Compound	Space group	Theory	Distance to the next valence band of its spin [eV]
MoCrO₄F	P4/nmm, tetragonal	r2SCAN+U	0.26